According to ensemble Monte Carlo (on r²SCAN's valleys corrected by HSE06), AgHg2GaS4 in I-42m (bands: hse06, direction: fastest, kelvin: 300, field: 100, length: 50) has an electron v_avg from x = 0 to 50 nm under an applied field of 100 kV/cm of 3.20 10⁷ cm/s and a Monte Carlo electron mobility along the field of 670 cm²/Vs.